Simulation summary

| Compound | Symmetry | Theory | Result |
|---|---|---|---|
| tetragonal F8Li2PbZr | I-4 | r2SCAN shifted to the HSE06 gap | onset of direct absorption at 1 per μm 6.79 eV; theoretical onset above band gap 0.08 eV; onset of direct absorption at 10 per μm 6.79 eV; direct absorption at 589 nm 0.00 per μm; efficiency of an ideal solar cell 0.5 μm thick by direct absorption 0.0 % |
| Tb3Tl5 | Cmcm | r²SCAN | states at the Fermi level 0.48 per eV per atom |